{"formula": "monoclinic TaTiAcO₆", "sg": "No. 5", "xc": "r2SCAN + spin-orbit coupling", "valence spin splitting [meV]": 47, "conduction spin splitting [meV]": 1}
{"formula": "trigonal GaSiAsSe", "sg": "No. 156", "xc": "r2SCAN + spin-orbit coupling", "valence spin splitting [meV]": 0.00, "valence spin splitting coefficient α [eV Å]": 0.08, "conduction spin splitting [meV]": 0.00, "conduction spin splitting coefficient α [eV Å]": 0.17}
{"formula": "monoclinic C₃H₅KO₄", "sg": "No. 14", "xc": "r2SCAN + spin-orbit coupling", "valence spin splitting [meV]": 0.00, "valence spin splitting coefficient α [eV Å]": 0.00, "conduction spin splitting [meV]": 0.00, "conduction spin splitting coefficient α [eV Å]": 0.00}
{"formula": "LiBaCl3", "sg": "Pm-3m", "xc": "r2SCAN + spin-orbit coupling", "valence spin splitting [meV]": 0.00, "valence spin splitting coefficient α [eV Å]": 0.00, "conduction spin splitting [meV]": 0.00, "conduction spin splitting coefficient α [eV Å]": 0.00}
{"formula": "monoclinic In₃AsTe₃", "sg": "No. 8", "xc": "r2SCAN + spin-orbit coupling", "valence spin splitting [meV]": 19, "valence spin splitting coefficient α [eV Å]": 1.6, "conduction spin splitting [meV]": 27, "conduction spin splitting coefficient α [eV Å]": 1.3}
{"formula": "triclinic C₂₂H₁₀O₄", "sg": "No. 2", "xc": "r2SCAN + spin-orbit coupling", "valence spin splitting [meV]": 0.00, "valence spin splitting coefficient α [eV Å]": 0.00, "conduction spin splitting [meV]": 0.00, "conduction spin splitting coefficient α [eV Å]": 0.00}
{"formula": "FePtSb6", "sg": "C2/m", "xc": "r2SCAN + spin-orbit coupling", "valence spin splitting [meV]": 0.00, "valence spin splitting coefficient α [eV Å]": 0.00, "conduction spin splitting [meV]": 0.00, "conduction spin splitting coefficient α [eV Å]": 0.00}
{"formula": "monoclinic Pb₂AgBr₅", "sg": "No. 15", "xc": "r2SCAN + spin-orbit coupling", "valence spin splitting [meV]": 0.00, "valence spin splitting coefficient α [eV Å]": 0.00, "conduction spin splitting [meV]": 0.00, "conduction spin splitting coefficient α [eV Å]": 0.00}
{"formula": "monoclinic HfTl₂Br₄F₂", "sg": "No. 12", "xc": "r2SCAN + spin-orbit coupling", "valence spin splitting [meV]": 0.00, "valence spin splitting coefficient α [eV Å]": 0.00, "conduction spin splitting [meV]": 0.00, "conduction spin splitting coefficient α [eV Å]": 0.00}
{"formula": "orthorhombic Ag₅PS₄Cl₂", "sg": "No. 38", "xc": "r2SCAN + spin-orbit coupling", "valence spin splitting [meV]": 0.00, "valence spin splitting coefficient α [eV Å]": 0.07, "conduction spin splitting [meV]": 0.00}
{"formula": "monoclinic ReO₂F₃ (rhenium dioxide trifluoride)", "sg": "No. 14", "xc": "r2SCAN + spin-orbit coupling", "valence spin splitting [meV]": 0.00, "valence spin splitting coefficient α [eV Å]": 0.00, "conduction spin splitting [meV]": 0.00, "conduction spin splitting coefficient α [eV Å]": 0.00}
{"formula": "rhombohedral BiOF (bismuth oxyfluoride)", "sg": "No. 166", "xc": "r2SCAN + spin-orbit coupling", "valence spin splitting [meV]": 0.00, "valence spin splitting coefficient α [eV Å]": 0.00, "conduction spin splitting [meV]": 0.00, "conduction spin splitting coefficient α [eV Å]": 0.00}
{"formula": "triclinic C₁₁H₁₆N₂O₃", "sg": "No. 2", "xc": "r2SCAN + spin-orbit coupling", "valence spin splitting [meV]": 0.00, "valence spin splitting coefficient α [eV Å]": 0.00, "conduction spin splitting [meV]": 0.00, "conduction spin splitting coefficient α [eV Å]": 0.00}
{"formula": "K2N2Se", "sg": "C2/c", "xc": "r2SCAN + spin-orbit coupling", "valence spin splitting [meV]": 0.00, "valence spin splitting coefficient α [eV Å]": 0.00, "conduction spin splitting [meV]": 0.00, "conduction spin splitting coefficient α [eV Å]": 0.00}
{"formula": "orthorhombic TaCu₃Te₂S₂", "sg": "No. 35", "xc": "r2SCAN + spin-orbit coupling", "valence spin splitting [meV]": 8, "valence spin splitting coefficient α [eV Å]": 0.24, "conduction spin splitting [meV]": 31, "conduction spin splitting coefficient α [eV Å]": 0.48}
{"formula": "orthorhombic C₄H₄IN₃", "sg": "No. 64", "xc": "r2SCAN + spin-orbit coupling", "valence spin splitting [meV]": 0.00, "valence spin splitting coefficient α [eV Å]": 0.00, "conduction spin splitting [meV]": 0.00, "conduction spin splitting coefficient α [eV Å]": 0.00}
{"formula": "orthorhombic ZnCuKS₂", "sg": "No. 67", "xc": "r2SCAN + spin-orbit coupling", "valence spin splitting [meV]": 0.00, "valence spin splitting coefficient α [eV Å]": 0.00, "conduction spin splitting [meV]": 0.00, "conduction spin splitting coefficient α [eV Å]": 0.00}
{"formula": "orthorhombic SnAg₂BaSe₄", "sg": "No. 23", "xc": "r2SCAN + spin-orbit coupling", "valence spin splitting [meV]": 0.00, "valence spin splitting coefficient α [eV Å]": 0.05, "conduction spin splitting [meV]": 0.00, "conduction spin splitting coefficient α [eV Å]": 0.05}
{"formula": "K2ZnP2O7", "sg": "P42/mnm", "xc": "r2SCAN + spin-orbit coupling", "valence spin splitting [meV]": 0.00, "valence spin splitting coefficient α [eV Å]": 0.00, "conduction spin splitting [meV]": 0.00, "conduction spin splitting coefficient α [eV Å]": 0.00}
{"formula": "trigonal YPbRbCl₆", "sg": "No. 163", "xc": "r2SCAN + spin-orbit coupling", "valence spin splitting [meV]": 0.00, "valence spin splitting coefficient α [eV Å]": 0.00, "conduction spin splitting [meV]": 0.00, "conduction spin splitting coefficient α [eV Å]": 0.00}
{"formula": "orthorhombic AsHS₂", "sg": "No. 33", "xc": "r2SCAN + spin-orbit coupling", "valence spin splitting [meV]": 24, "conduction spin splitting [meV]": 41}
{"formula": "AgCuP2O6", "sg": "C2/c", "xc": "r2SCAN + spin-orbit coupling", "valence spin splitting [meV]": 0.00, "valence spin splitting coefficient α [eV Å]": 0.00, "conduction spin splitting [meV]": 0.00, "conduction spin splitting coefficient α [eV Å]": 0.00}
{"formula": "monoclinic C₁₆H₁₈BrNO₄", "sg": "No. 4", "xc": "r2SCAN + spin-orbit coupling", "valence spin splitting [meV]": 0.00, "conduction spin splitting [meV]": 0.00}
{"formula": "rhombohedral SnGa₂SrO₆", "sg": "No. 148", "xc": "r2SCAN + spin-orbit coupling", "valence spin splitting [meV]": 0.00, "valence spin splitting coefficient α [eV Å]": 0.00, "conduction spin splitting [meV]": 0.00, "conduction spin splitting coefficient α [eV Å]": 0.00}